At the r2SCAN level, Ca3S2Se [P-3m1, trigonal] shows a hole mass (harmonic mean over directions) of 0.536 m_e.

At the SCAN+rVV10 level, GaAl6P2As5 [R3m] shows a hole mass (harmonic mean over directions) of 0.264 m_e.

According to TASK, RbMgInF4 [I4mm, tetragonal] has a hole mass (harmonic mean over directions) of 1.200 m_e.

At the PBEsol level, BeCdZn2S4 [Cm, monoclinic] shows a hole mass (harmonic mean over directions) of 0.445 m_e, a shear modulus (Hill average) of 32.24 GPa, a Young's modulus (Hill average) of 84.72 GPa, a Poisson's ratio (Hill average) of 0.314 and a longitudinal speed of sound in a polycrystal of 5.362 km/s.